| crystal | space group | system | theory | remark | result |
|---|---|---|---|---|---|
| LaCu$_5$ | F$\bar{4}$3m | - | r2SCAN | - | near-Fermi-level density of states (DOS, window half-width ≈ 0.4 eV) 0.455 states/eV per atom |
| CaCu$_4$Zn$_2$(101) surface | I4/mmm | 7.8 Å slab | SOGGA | - | electron work function 4.37 eV |
| LiScI$_4$ | C2/m | - | PET-MAD-S 1.6+D3(BJ) (machine-learned potential) | - | bulk elastic modulus 15 GPa |
| Sc$_2$IrPt$_3$ | R$\bar{3}$m | - | PET-OMat-S (machine-learned potential) | - | formation energy from the elements -0.89 eV/atom |
| VCrIrSi(110) surface | F$\bar{4}$3m | 6.2 Å slab | v2-sregTM | doubtful | theoretical E$_{gap}$ 0.00 eV |
| Y$_5$AsSb$_4$(100) surface | I4/mmm | 4.3 Å slab | HSE12 | doubtful: it includes the strain energy of another functional's geometry | surface energy σ 0.95 J/m2 |
| LaPd$_6$Si$_4$ | P$\bar{6}$m2 | Ge incorporated on the Si sublattice (GeSi) (9-fold site), site fraction 1/12 | r2SCAN+rVV10 | - | near-Fermi-level density of states (DOS, window half-width ≈ 0.4 eV) 0.418 states/eV per atom |
| Co$_3$Ni$_2$(10$\bar{1}$1) surface | R$\bar{3}$m | 6.3 Å slab | PBEsol | - | magnetization M 1.31 μ_B/atom |
| Na$_5$Cl$_4$Br(010) surface | C2/m | 8.0 Å slab | HISS | - | ionisation energy 7.48 eV |
| NbVB(100) surface | I4/mmm | 9.9 Å slab | r2SCAN | - | mean NN distance 2.324 angstrom; slab thickness between the outermost nuclei 8.549 angstrom; min. internuclear distance 2.176 angstrom |
| PbSnS$_2$(010) surface | C2/m | 12.3 Å slab | HSE06 | doubtful: the cells may differ in a second way, such as a distortion that only some of them made, so their differences needn't come from the stated change | ionisation energy 4.74 eV |
| Ni$_5$Al$_3$ | Pbam | - | r2SCAN-L | doubtful: it includes the strain energy of another functional's geometry | formation energy from the elements -0.56 eV/atom |